compound	symmetry	system	functional	(0001) out-of-plane strain [%]
tellurium disulfide	P-3m1	(0001)-plane biaxial strain: +1.5%	r2SCAN+D3(BJ)	-1.238
Ta2WSiC4	P3m1	(0001)-plane biaxial strain: -0.8%	r2SCAN	0.654
C40 chromium disilicide	-	(0001)-plane biaxial strain: -1%	HSE06	0.528
TiPt2S3Se3	P3m1	-4.5% biaxial strain in the (0001) plane	r2SCAN+D3(BJ)	5.845
Ti2W3	R-3m	(0001)-plane biaxial strain: +2%	r2SCAN	-2.089
SnGe2C	R3m	(0001)-plane biaxial strain: -1%	r2SCAN	0.322
ordered IrPTe0.75S0.25	R3	(0001)-plane biaxial strain: -3%	HSE06	2.217
CsRb2BiF6	R3	-0.5% biaxial strain in the (0001) plane	r2SCAN	0.904
TiPdAl	P63/mmc	-1% biaxial strain in the (0001) plane	r2SCAN	1.283
Cu3Sn	P6_3/mmc	(0001)-plane biaxial strain: -2%	r2SCAN	2.197
HfNbSi2C4	P3m1	-2.25% biaxial strain in the (0001) plane	r2SCAN	1.351
zinc sulfide	R3m	(0001)-plane biaxial strain: +4.5%	HSE06	-2.571
TiAlO3	R-3	(0001)-plane biaxial strain: +0.5%	r2SCAN	-0.371
W3MoS3Se5	P3m1	+1% biaxial strain in the (0001) plane	r2SCAN+D3(BJ)	-0.393
Co2AlSi2	P-3m1	(0001)-plane biaxial strain: +2%	r2SCAN	-0.906
MgCdZnS3	P3m1	-1.2% biaxial strain in the (0001) plane	r2SCAN	0.932
SiP	P-3m1	-0.5% biaxial strain in the (0001) plane	r2SCAN+D3(BJ)	0.425
cesium hexachloroantimonate	R-3	(0001)-plane biaxial strain: -1.2%	r2SCAN	0.435
Mg5ZnO6	P-3m1	+0.75% biaxial strain in the (0001) plane	r2SCAN	-0.312
RbK2LaBr6	R3	(0001)-plane biaxial strain: -1%	r2SCAN	1.456
Y2In2S	R-3m	+1% biaxial strain in the (0001) plane	r2SCAN	-0.667
ordered Mg0.4Hg0.6Se0.6Te0.4	R3m	(0001)-plane biaxial strain: -1.5%	r2SCAN	1.298
yttrium oxyselenide	P-3m1	(0001)-plane biaxial strain: +1.2%	r2SCAN	-0.846
InGa2BP4	R3m	(0001)-plane biaxial strain: +1%	r2SCAN	-0.418
NbWSSe3	P3m1	(0001)-plane biaxial strain: -0.8%	r2SCAN+D3(BJ)	0.260
ordered WSe1.5Te0.5	P3m1	(0001)-plane biaxial strain: +1.5%	r2SCAN+rVV10	-0.663
Rb2AgRhH6	P-3m1	(0001)-plane biaxial strain: -1.5%	r2SCAN	0.029
Sc3N2	P-3m1	(0001)-plane biaxial strain: +1%	r2SCAN	-0.364
SnSi5C6	P3m1	(0001)-plane biaxial strain: -1.6%	r2SCAN	0.342
r-BN	R3m	-1.5% biaxial strain in the (0001) plane	r2SCAN+rVV10	-0.114
Cs3K2AuSb2	R-3m	(0001)-plane biaxial strain: +2.4%	r2SCAN	-0.514
wurtzite magnesium telluride	-	(0001)-plane biaxial strain: -1.5%	r2SCAN	1.215